First-principles data

1. EuCu$_3$Mn$_4$O$_{12}$ (space group Im$\bar{3}$, #204): r2SCAN+U net moment 0.18 μB per atom
2. Sc$_2$GeI$_2$ (space group R$\bar{3}$m, #166): r2SCAN+rVV10 hole mass (in the ab plane) 0.44 m_e, hole mass (along c) 8.2 m_e